Calculated properties

Crystal & Symmetry & Theory & Density of states within about 0.4 eV of the Fermi level [states/eV per atom] \\
\hline
ZnTi4N3 & P6_3/mmc & optB88-vdW & 0.501 \\